compound  symmetry  system  theory  remark  result
individual Pt atom on the (100) surface of Ta  -  -  transition-state theory on PBEsol with r²SCAN+rVV10's prefactor  the same calculation in r2SCAN+rVV10 missed its lab check on barriers  rate per path of hopping in the easiest direction (25 °C) 8.3e-13 s⁻¹; rate per path of hopping in the easiest direction (100 °C) 6.6e-08 s⁻¹; rate per path of hopping in the easiest direction (250 °C) 0.025 s⁻¹; rate per path of hopping in the easiest direction (400 °C) 32 s⁻¹
a-GaZnO (Ga:Zn = 5:1)  -  Ga atom (bonded to 4 O; 3.90 Å from the defect) at an O vacancy holding one H (charge -1; as H on metal; the missing O was bonded to 3 Ga; nearest metals Ga at 1.5 Å, Ga at 1.5 Å, Ga at 1.8 Å, Ga at 3.3 Å and Ga at 3.5 Å)  r²SCAN  not checked against measurements; a learned potential made the glass; metals trap two of the electrons; without the cell's charged background, about 0.2 eV higher per unit of positive charge; with the core hole its sign may differ  initial-state Ga 1s binding-energy shift (relative to its element's mean in the defect-free film) 0.20 eV; initial-state Ga 1s binding-energy shift (relative to the same atom without the defect) -0.02 eV
Al(N(CH3)2)2* + RuF5* → Al(N(CH3)2)2F* + RuF4* on the Al/Ru-terminated RuAl(110) surface  -  -  RPBE//rev-vdW-DF2  a lower path, on which other bonds change too, may exist  activation barrier from the separately adsorbed reactants 0.47 eV
HfZrO4  Pc  Ta on Hf's site, net spin 0 μB at charge -3 and 1 μB at charge -4  HISS  -  mass-weighted displacement ΔQ between the charge states (-3/-4) 7.45 amu^½ Å; largest displacement of an atom between the charge states (-3/-4) 0.42 Å
(101)-oriented alpha-cristobalite SiO2 with 4.9 Q3 Si-OH surface sites per nm²  -  band of the torsion of OH bonded to Ta (the lower in wavenumber of 2 such; one mode per cell) at the reacting site before the step Ta-O-H* + HfCl4 → Ta-O-HfCl3* + HCl (earlier: TaCl5 binds at O-H and loses Cl as HCl, then H2O replaces the grafted group's Cl with OH, releasing HCl (four times)), computational cell 1.6 nm² in area  GGA-PBEsol  such values missed their lab check in r2SCAN+rVV10; less sure, as it couples to atoms that were held  harmonic wavenumber 477 cm-1
bixbyite Y2O3  -  Ca-on-Y substitution complexed with a N-on-O substitution, charge +2, spin 1, on the Y site with 6 O at a mean 2.28 Å, about C1 symmetry, nucleus: O with 4 Y at 2.28 to 2.31 Å, 2.89 Å from the atom with the most spin  r²SCAN on HSE06 geometries  in a test radical the isotropic part was over 25% off the all-electron value  isotropic ¹⁷O hyperfine coupling a -3.31 MHz; axial ¹⁷O hyperfine coupling b (A∥ = a + 2b) -2.71 MHz
calcium and titanium co-doped zinc blende Al0.67Sc0.33N, 4.17 at.% Ca and 4.17 at.% Ti on the cation sublattice  -  zero pressure, one Al28Sc16Ti2Ca2N48 SQS  LDA  the same calculation in HSE06 missed its lab check  calculated band gap (counting any defect levels) 2.29 eV
a-InZnO (In:Zn = 1:3)  -  Zn atom (bonded to 4 O; 2.95 Å from the defect) at interstitial H (charge -1; as a hydroxyl; nearest metals In at 2.6 Å, Zn at 2.7 Å, In at 2.7 Å, Zn at 2.9 Å and Zn at 2.9 Å)  LAK on r²SCAN geometries  such values missed their lab check; a learned potential made the glass; it may ionize in a larger cell; metals trap two of the electrons, and in HSE06 such forms are almost never as stable as charge +1; includes a lasting rearrangement of the glass  quadrupole coupling C_Q of ⁶⁷Zn -21.8 MHz
OH adsorbed on bare tetragonal SrTiO3(001), TiO2-ended  -  coverage 0.83 per nm², intact  RPBE-D3//r²SCAN+rVV10  not checked against measurements; a self-trapped state could be lower; the gap nearly closes, so it's sensitive to the cell and method; the real surface's reconstruction is left out  adsorption energy (negative if bound) -2.18 eV
diamond-cubic Ge  Fd-3m  P on Ge's site next to a vacancy of Ge, at the measured lattice, charge -3, C3v symmetry, local vibrational mode: the only one, 2-fold degenerate  GGA-PBEsol  -  harmonic wavenumber (64-site cell, one k-point) 326 cm-1
diamond (C)  -  Be at a substitutional site, net charge +1, spin state S = 3/2, defect symmetry ~Td  PBEsol on HSE06 geometries  -  net spin on all the Be atoms 0.26 electrons; net spin on all the C atoms 2.74 electrons
the aqueous cleavage of the Si-N bond of Si(OSi(OH)3)(OH)2-NHSiH3 (a cluster model of nitride with silica on it) by OH⁻ with N(CH3)4⁺  -  3 further explicit waters, etchant at 1 mol/L, its parts already together, associative path  ωB97M-V/SMD//B3LYP-D4  this method missed its lab check; ωB97M-V's Si-N barriers are far below those from measured etch rates  gas-phase electronic part of the Gibbs energy barrier at 25 °C 53.0 kJ/mol; continuum solvation part of the Gibbs energy barrier at 25 °C -0.5 kJ/mol; zero-point part of the Gibbs energy barrier at 25 °C -3.1 kJ/mol; thermal enthalpy part of the Gibbs energy barrier at 25 °C -4.9 kJ/mol; entropic (-TΔS) part of the Gibbs energy barrier at 25 °C 9.0 kJ/mol
fluorite CaF2  -  Y-on-Ca substitution complexed with a H interstitial, charge 0, atom: Y with 1 H at 2.21 Å and 8 F at 2.28 to 2.40 Å, part of the defect  r²SCAN  -  Bader charge of Y (ground state) 2.33 e
H at an interstitial site in amorphous Sn-Zn oxide (Sn:Zn = 1:2 at. ratio)  -  sample #6 (154 atoms), Fermi level at the CBM, relative to ½H2  r²SCAN  a learned potential made the glass; not checked against measurements  formation energy at the most stable site (charge +1) -1.16 eV; formation energy at the most stable site (charge -1, counting only the hydride at -1) 0.69 eV; formation energy at the most stable site (charge -1, as a hydroxyl beside two trapped electrons) 0.12 eV
polar Pca2_1 Hf0.5Zr0.5O2(001) slab between the N faces of two HfN(111) electrodes shorted together  -  thickness: 8 cation planes, alloy: ordered, electrodes: HfN (B1) strained to the film, model: abrupt single-domain, P reference: cubic fluorite  r²SCAN+rVV10  not checked against measurements; the electrode is strained by up to 5.3%; an electrode reconstructed  out-of-plane polarization in the film's middle as a share of the bulk's 89 %
α-AlF3  R-3c  vanadium (V, which isn't a vacancy) on Al's site  r²SCAN with HSE06 band edges  this method missed its lab check on levels  zero phonon line (electron capture at charge +1) 6.70 eV; relaxation energy (electron capture at charge +1) 1.49 eV; mean phonon energy (electron capture at charge +1) 86 meV; lower bound on the Huang Rhys factor (electron capture at charge +1) 17.4; classical barrier to nonradiative capture (electron capture at charge +1) 4.57 eV; emission width at 300 K (electron capture at charge +1) 0.87 eV
3C-SiC(001) 2×1 covered by H  -  reaction SiH2Cl2(g) + H* → SiH2Cl* + HCl(g) (exchange with a surface group; the two bonds swap partners) at a surface Si atom, slab model with a 1.52 nm² lateral cell  transition-state theory on ωB97M-V//r²SCAN+rVV10  not checked against measurements  log10 of the rate of crossing the barrier in s⁻¹ (from the gas at 1 Torr, per free site, 1100 °C) -6.9; log10 of the rate of crossing the barrier in s⁻¹ (from the gas at 1 Torr, per free site, 1350 °C) -5.3; log10 of the rate of crossing the barrier in s⁻¹ (from the gas at 1 Torr, per free site, 1600 °C) -4.2; log10 of the rate constant of crossing the barrier in s⁻¹ (from the adsorbed state, 1100 °C) 2.2
surface reaction (CH3)3CNH2* → CH3C(CH2)(CH3)NH2* + H* on the (110) face of molybdenum with 1.1 preadsorbed C6H5CH3 per nm²  -  slab area 1.75 × 10⁻¹⁴ cm² per cell  rev-vdW-DF2  this method missed its lab check on clean surfaces' barriers  activation barrier from the adsorbed reactant 0.67 eV
the reactant complex of the gas-phase abstraction Al(CH3CH(CH3)O)(CH3)2 + H → Al(CH3CH(CH2)O)(CH3)2 + H2  -  doublet  ωB97M-V//ωB97X-D3(BJ)  not checked against measurements  enthalpy at 298 K relative to the separated reactants -28.6 kJ/mol
monoclinic HfO2  P21/c  Nb-on-Hf substitution, charge 0, spin 1/2, about C1 symmetry, nucleus: Nb with 7 O at 2.00 to 2.26 Å, part of the defect and with the most spin  HSE  not checked against measurements  quadrupole coupling eQVzz/h of ⁹³Nb 126 MHz; field-gradient asymmetry η 0.62
initially bare α-MoO3(010), after replacing 3.1 O per nm² by S  -  periodic surface cell, 1.29 nm² in area  r²SCAN+rVV10  the slab may be too thin  highest occupied level of the slab's upper half (relative to vacuum) -7.80 eV; lowest unoccupied level of the slab's upper half (relative to vacuum) -5.89 eV
gas-phase dissociative ionization e⁻ + SeCl(NEt2) → SeCl + NEt2⁺ (rearranged) + 2 e⁻  -  -  CCSD(T)//ωB97X-D3(BJ)  not checked against measurements  thermochemical threshold energy at 0 K 7.50 eV
MgO  Fm-3m  Sn migration by the interstitial mechanism, path: the lowest for long-range travel, charge +4  GGA-PBEsol  not checked against measurements  lowest principal value of the saddle's elastic dipole less the ground state's orientation average (positive if it expands the crystal) -13.2 eV; middle principal value of the saddle's elastic dipole less the ground state's orientation average (positive if it expands the crystal) 16.1 eV; highest principal value of the saddle's elastic dipole less the ground state's orientation average (positive if it expands the crystal) 23.7 eV
(100) surface of AgCl  -  reaction Ag(CO)* + Cl* → Ag vacancy + AgCl(CO)(g) at a top Ag atom (originally bonded to 4 Cl), periodic surface cell, 1.81 nm² in area  rev-vdW-DF2//r²SCAN+rVV10  not checked against measurements; the whole slab distorted, so it may not be the real surface  desorption energy of the etch product 1.38 eV